- MgCu2Zn4 [I4/mmm]: hybrid DFT (HSE06) near-Fermi-level density of states (DOS, window half-width ≈ 0.2 eV) 0.264 states/eV per atom